clean Ru(0001), reaction Hf(NMe2)4 → Hf(NMe2)3* + NMe2* (Hf(NMe2)4 = tetrakis(dimethylamido)hafnium) at a full inhibitor layer of acetylacetone (enol) (bound by Hacac → C5H7O2* + ½ H2; 2.5 per nm²), supercell area 1.57 nm², p_gas = 10 Pa / transition-state theory on rev-vdW-DF2//r²SCAN+rVV10 (remark: not checked against measurements; from a constrained structure, not a true saddle; other bonds change too; the inhibitors move aside, over an unknown barrier; with estimated vibrations) / log10 of the net rate per site in s⁻¹ at 150 °C, ignoring competing reactions -16.1 / log10 of the net rate per site in s⁻¹ at 250 °C, ignoring competing reactions -14.3 / log10 of the net rate per site in s⁻¹ at 350 °C, ignoring competing reactions -13.0
SiC in P6₃mc, 4H phase, isotropic in-plane tensile strain in (10-10), relaxed along the plane normal / GGA-PBEsol / mean in-plane true stress σ∥ (biaxial ε = 12%) 41.0 GPa / mean in-plane true stress σ∥ (biaxial ε = 14%) 43.5 GPa
isolated system of one neutral iron atom and one neutral tantalum atom, lowest state found, head-on (180° c.m. scattering), c.m. energies / scalar-relativistic CCSD(T) (remark: not checked against measurements; lacks spin-orbit coupling, which matters here) / minimum approach distance at an energy of 10 eV 1.397 angstrom / minimum approach distance at an energy of 30 eV 1.239 angstrom / minimum approach distance at an energy of 100 eV 1.033 angstrom
monoclinic HfO₂ in P2₁/c, Na on the Hf site, total spin moment of 1 μB in the -2 charge state and 0 μB in the -3 charge state / r²SCAN + one-dimensional multiphonon theory with HSE06 coupling (remark: one charge is never the lowest (negative U); the host also self-traps holes; from an extrapolated curve; other routes probably dominate; such values missed their lab check badly, and real capture can be far faster) / hole capture cross-section σp at room temperature via direct multiphonon emission, defect charge q = -3 before capture 1.6e-15 cm²
PH₃ precursor or reactant on an unpassivated monoclinic ZrO₂(-111) surface, undissociated, 0.75 molecules/nm² / r²SCAN+rVV10 / shortest bond length between an P atom of the adsorbate and an Zr atom of the surface 2.88 angstrom / maximum change in P–H bond length upon adsorption -0.010 angstrom
Y-doped wurtzite GaN with Y on 8.33% of cation sites, single-domain (0001) epitaxial film, -3% biaxial strain, alloy modeled by one Ga₄₄Y₄N₄₈ SQS / GGA-PBEsol (remark: not checked against measurements) / elastic modulus C11 339 GPa / elastic modulus C12 162 GPa / elastic modulus C13 120 GPa / elastic modulus C33 372 GPa / elastic modulus C44 71 GPa
gaseous HfCp(OMe)3⁻, doublet, anion of: (cyclopentadienyl)trimethoxohafnium / ωB97X-D3(BJ) (remark: the ion is at best metastable) / min. Hf-C distance (centre to ligand) 2.513 angstrom / longest center-to-ligand Hf–C distance 2.636 angstrom / min. Hf-O distance (centre to ligand) 2.028 angstrom / longest center-to-ligand Hf–O distance 2.047 angstrom / smallest angle subtended at Hf by a Cp centroid and O 100 degrees / θ_max(Cp–Hf–O) 157 degrees
Si₀.₅Ge₀.₅(100)-(2×1):F (one F per dimer atom), etch step H(g) → H (on the site's neighbour Si), with the surface's Ge-Si parted (the first reaction of H• near the Si-Si back bond of (*GeF)(*Si)2SiF), at a site with one Si that starts bonded to Si at 2.35, Ge at 2.40, Ge at 2.40 and Ge at 2.40 Å, 1.22 nm² cell / HSE06-D3(BJ)//r²SCAN+rVV10 (remark: its k-points omit Γ, so the gap may be too wide; one random arrangement of the alloy) / computed gap between the highest occupied and lowest unoccupied levels of the thin slab before reaction, including surface states 1.82 eV / E_HOMO − E_vac of the slab before reaction -7.38 eV / vacuum-referenced lowest unoccupied eigenvalue of the slab prior to the step -5.55 eV / computed post-reaction thin-slab bandgap (products adsorbed, surface states included) 0.81 eV
indium substituting for aluminum near the interface of amorphous Al₂O₃ on amorphous InGaZnO₄, distance to interface 1 = 0.2 Å, in a-InGaZnO₄, O coordination number 5 / r²SCAN (remark: one site in one model; the same calculation in HSE06 missed its lab check) / effective Hubbard correlation energy U of the defect at charge +1 -0.31 eV
C₂H₆* → C₂H₅* + H* on Mo(321) / RPBE//rev-vdW-DF2 / ETS relative to the gas-phase reactant 0.83 eV
one Mo atom on freestanding single-layer graphene hosting a DV(555-777) defect / HSE06+rVV10 on r²SCAN+rVV10 geometries (remark: the same calculation in r2SCAN+rVV10 missed its lab check) / −ΔE_ads at the most stable site, relative to the free atom 2.26 eV / lowest-energy-site energy with respect to an adatom on the pristine monolayer -1.99 eV
clean Cu(111), full inhibitor layer of acetone (bound by acetone → C3H5O* + ½ H2), 1.48 nm² surface unit cell, packing density 4.7 molecules/nm² / r²SCAN+rVV10 (remark: the full layer is unfavourable at 200 °C and 100 Pa) / vacuum level relative to the Fermi level, E_vac − EF 3.16 eV